Simulation summary

DD-RSH-CAM+SOC predicts that SnPt2S3Se3 (P3m1) (-2.4% biaxial strain in the (0001) plane) has a theoretical bandgap energy of 1.04 eV. PBEsol predicts that TiCoCu (I4mm) (at 2.5 GPa) has a theoretical bandgap energy of 0.00 eV.